Computed values

compound; symmetry; case; method; remark; result
hydroxylated hexagonal La2O3(0001) with a surface OH concentration of 10.0 × 10¹⁴ cm⁻²; -; "surface O atom (bonded to H and 2 La, and to Hf of the adsorbate; donating an H bond to O; 0.1 Å above the adsorbate-free surface's top heavy atom) beside the adsorbed product of the step O-H* + Hf(NEtMe)4 → O-Hf(NEtMe)3* + HNEtMe, 0.83 nm⁻² coverage"; HSE06 ΔSCF on r2SCAN+rVV10 geometries; "its lab check passed, but had no case like this; one of several forms of this termination; the surface is metastable, as it has a lower form; the substrate's O line converged slowly; the product may have lower forms; a little less sure, as it converged slowly"; O 1s CLS relative to the substrate component 2.68 eV
monoclinic zirconia; P21/c, #14; Si_Zr-Sr_Zr associate, charge -2, atom: O with 1 Si at 1.61 Å, 1 Zr at 2.22 Å and 1 Sr at 2.43 Å, 1.6 Å from the defect; HSE06 ΔSCF on r2SCAN geometries; such values missed their lab check; "O 1s XPS chemical shift vs. the equivalent site in the defect-free crystal 0.11 eV; O 1s core-level shift with respect to the site-averaged pristine bulk value -0.14 eV"
amorphous Hf0.5Zr0.5O2/amorphous SiO2 heterostructure; -; "O atom (bonded to 1 H at 0.96 Å, 1 Si at 1.68 Å and 1 Hf at 2.24 Å; bonded to the added H; 1.6 Å into the amorphous SiO2 from the interface) at interstitial H (charge +1; 2.0 Å into the amorphous SiO2 from the interface) in a stack"; PBEsol ΔSCF on HSE06 geometries; "atoms' shifts narrowly missed their lab check; one small model of the interface; includes this model's interface dipole; not converged with the cell's size"; "core-level shift (CLS) of O 1s from its mean binding energy inside the pristine (defect-free) amorphous Hf0.5Zr0.5O2 3.56 eV; initial-state contribution to the O 1s core-level shift relative to the mean line position inside defect-free amorphous Hf0.5Zr0.5O2 1.83 eV"
amorphous Al2O3 on amorphous SiO2; -; "O atom (bonded to 2 Si at 1.60 to 1.62 Å with an angle of 125°; 4.2 Å from the defect's centre; 2.8 Å into the amorphous SiO2 from the interface) at an O vacancy (charge 0; 2.9 Å into the amorphous SiO2 from the interface) in a stack"; HSE06 ΔSCF; "atoms' shifts narrowly missed their lab check; one small model of the interface"; defect-induced shift in the O 1s binding energy of the same atom 0.02 eV
β-Si3N4(0001) with 6.0 NH2 and 6.0 NH per nm²; -; "O atom (in a molecule with no bond to the surface; bonded to C and Si; one of 3 alike) of intact adsorbed (3-aminopropyl)triethoxysilane, coverage 0.67 per nm²"; PBEsol ΔSCF on r2SCAN+rVV10 geometries; not checked against measurements; core-level O 1s binding-energy shift (relative to O bonded to C and Si in gaseous APTES) -0.65 eV
orthorhombic-phase (100) Hf0.5Zr0.5O2 on top of a-Al2O3; -; "O atom (bonded to 3 Al at 1.81 to 1.83 Å; 2.6 Å from the defect's centre; 2.3 Å into the amorphous Al2O3 from the interface) at an O vacancy (charge +2; at the interface) in a stack"; HSE06 ΔSCF; "atoms' shifts narrowly missed their lab check; one small model of the interface; the alloy is an ordered stand-in"; defect-induced shift in the O 1s binding energy of the same atom 0.84 eV
HfZrO4; Pc; C on O's site next to Y on Zr's site, polar orthorhombic phase, Hf and Zr in alternate (001) planes, charge -1, on the O site with 2 Hf at 2.13 to 2.25 Å and 2 Zr at 2.13 to 2.26 Å, atom: O with 1 Hf at 2.05 Å, 1 Zr at 2.08 Å and 1 Y at 2.21 Å, 2.2 Å from the defect; PBEsol ΔSCF on r2SCAN geometries; such values missed their lab check; "O 1s XPS chemical shift vs. the equivalent site in the defect-free crystal -0.50 eV; O 1s core-level shift with respect to the site-averaged pristine bulk value -0.72 eV"
amorphous InGaO_x (In/Ga = 2/1); -; O atom (neighbours Ga at 1.91 Å (which has 6 O), In at 2.06 Å (5 O), In at 2.12 Å (6 O)), pristine, quenched model 5; r2SCAN ΔSCF; "not checked against measurements; a learned potential made the glass"; O 1s core-level binding energy shift relative to the O average in the defect-free film -0.48 eV
amorphous GaZnO_x (Ga/Zn = 2/1); -; "O atom (neighbours Ga at 1.84 Å (which has 4 O), Ga at 1.87 Å (4 O), Zn at 2.06 Å (2 O); 3.32 Å from the defect) at an O vacancy (charge 0; the missing O was bonded to 2 Ga and 2 Zn; nearest metals Zn at 1.6 Å, Zn at 1.6 Å, Ga at 1.9 Å, Ga at 2.5 Å and Ga at 3.5 Å)"; LAK ΔSCF on r2SCAN geometries; "not checked against measurements; a learned potential made the glass"; O 1s core-level binding energy shift relative to the O average in the defect-free film 0.32 eV
pristine anatase TiO2(101); -; "O atom (bonded to H and C; donating an H bond to O) of intact adsorbed EtCOOH, 0.86 nm⁻² coverage"; PBEsol ΔSCF on r2SCAN+rVV10 geometries; not checked against measurements; core-level O 1s binding-energy shift (relative to O bonded to H and C in gaseous EtCOOH) -1.12 eV
nitrided SiO2/4H-SiC (polar faces); -; "O atom (bonded to 1 C at 1.42 Å and 1 Si at 1.62 Å with an angle of 138°; 3.0 Å from the defect's centre; 0.6 Å into the amorphous SiO2 from the interface at the C face (000-1) of 4H-SiC) at interstitial H (charge +1; 0.2 Å into the amorphous SiO2 from the interface at the C face (000-1) of 4H-SiC) in a stack"; HSE06 ΔSCF; "atoms' shifts narrowly missed their lab check; one small model of the interface"; core-level shift (CLS) of O 1s from its mean binding energy inside the pristine (defect-free) amorphous SiO2 0.19 eV
amorphous Ga-Zn oxide (Ga:Zn = 1:2); -; "O atom (neighbours Zn at 1.87 Å (which has 4 O), Zn at 1.88 Å (4 O), Zn at 1.93 Å (4 O); 2.84 Å from the defect) at an O vacancy with one H 3.9 Å away (charge -1; as H on metal; the missing O was bonded to 4 Zn; the metals nearest to the vacant site are Zn at 1.6 Å, Zn at 1.8 Å, Zn at 1.9 Å, Zn at 2.1 Å and Zn at 2.9 Å)"; LAK ΔSCF on r2SCAN geometries; "not checked against measurements; a learned potential made the glass; it may ionize in a larger cell; metals trap two of the electrons, and in HSE06 such forms are almost never as stable as charge +1; without the cell's charged background, about 0.2 eV higher per unit of positive charge"; O 1s core-level binding energy shift relative to the O average in the defect-free film -0.82 eV